DFT results

Task: estimate the r2SCAN+rVV10 result for Si7C6Ge [#160] (at 1 gigapascals) (remark: doubtful: the cell's symmetry or starting geometry may have kept it from a lower structure).
Answer: lattice constant c 60.52 Å, density 3.491 g/cm³ and change in volume -3.977 %

Task: estimate the PET-OMAD-S (machine-learned potential) result for Au2In2Sb [#156].
Answer: elastic constant C11 71.35 GPa, elastic constant C12 75.39 GPa, elastic constant C13 58.41 GPa, elastic constant C33 75.98 GPa and elastic constant C44 11.12 GPa

Task: estimate the DFT (r2SCAN) result for Mg2LaNbO6 [C2/m] (remark: doubtful).
Answer: hole mass (harmonic mean over directions) 1.723 m_e

Task: estimate the hybrid DFT (HSE06) result for Ta5Sb [#189].
Answer: density of states within about 0.2 eV of the Fermi level 0.810 states/eV per atom

Task: estimate the DFT (LDA) result for YSi3 [#221].
Answer: formation energy -0.31 eV/atom

Q: What does EAM (force field) give for A15 Mo3Al [#223] (+1.5% biaxial strain parallel to (111))?
A: The volume is 16.7 Å³/atom.

Task: estimate the DFT-PBEsol result for Ag3CuBr8 [#166].
Answer: volume 24.3 Å³/atom

Q: What does HSE06+D3(BJ) give for VNb2WSe8 [#25] (remark: doubtful)?
A: The net magnetic moment is 0.22 μB/atom.